Calculated properties

According to LAK, B4Fe2Mo [Immm, No. 71] has a net magnetization of 0.42 μB/atom.